DFT results

PBE0-D3(BJ)//ωB97X-D3(BJ) gives the gas-phase dissociative ionization e⁻ + ZnEt(OH) → Zn(OH) + C2H5⁺ + 2 e⁻ (remark: not checked against measurements) a thermochemical threshold energy at 0 K of 11.01 eV.
ωB97M-V//ωB97X-D3(BJ) predicts that the gas-phase dissociative ionization e⁻ + AlH(SMe) → Al(SMe) + H⁺ + 2 e⁻ (remark: not checked against measurements) has a thermochemical threshold energy at 0 K of 15.10 eV.
CCSD(T)//ωB97X-D3(BJ) gives GaH₂⁻ formation from gaseous GaH₂(AsH₃) by electron-induced dipolar dissociation with loss of AsH₃⁺ (remark: not checked against measurements) a thermochemical threshold energy at 0 K of 8.84 eV.
ωB97M-V//ωB97X-D3(BJ) gives the gas-phase dissociative ionization e⁻ + SnMe(OMe)3 → SnMe(OMe)2 + OCH3⁺ (rearranged) + 2 e⁻ (remark: not checked against measurements) a thermochemical threshold energy at 0 K of 10.43 eV.
B2GP-PLYP-D3(BJ)//ωB97X-D3(BJ) gives the H-loss channel forming BH₂(CO)⁻ in DEA to gaseous BH₃(CO) (remark: not checked against measurements) a thermochemical threshold energy at 0 K of 2.15 eV.
ωB97M-V//ωB97X-D3(BJ) gives the gas-phase dissociative ionization e⁻ + BMe(OMe) → B(OMe) + CH3⁺ + 2 e⁻ (remark: not checked against measurements) a thermochemical threshold energy at 0 K of 12.02 eV.
PBE0-D3(BJ)//ωB97X-D3(BJ) gives the F-loss channel forming Ta(OH)⁻ in DEA to gaseous TaF(OH) (remark: not checked against measurements; a ground state's spin is unsure) a thermochemical threshold energy at 0 K of 6.18 eV.
B2GP-PLYP-D3(BJ)//ωB97X-D3(BJ) predicts that the electron-induced heterolytic cleavage CdH₂ → CdH⁺ + H⁻ in the gas phase (remark: not checked against measurements) has a thermochemical threshold energy at 0 K of 10.01 eV.